DFT results

When orthorhombic SiSn [Pmma] is calculated with DFT (LDA), the cell parameter a is 4.147 angstrom, the unit cell dimension b is 4.221 angstrom, the c-axis length is 5.978 angstrom, the ρ is 4.659 g/cm3, the mean distance to the closest neighbouring atom is 2.496 angstrom and the shortest Si nearest-neighbour distance is 2.418 angstrom. We ran r2SCAN+rVV10 on orthorhombic copper(II) oxide [Cmce] ((001) biaxial strain, ε = +2.4%) and found that its cell parameter a is 4.001 angstrom, its unit cell dimension b is 5.321 angstrom, its c-axis length is 7.718 angstrom, its ρ is 6.431 g/cm3, its mean distance to the closest neighbouring atom is 1.933 angstrom and its shortest O nearest-neighbour distance is 1.933 angstrom. In the lab, unstrained CuO (tenorite, C2/c) shows a density of 6450 kg/m³.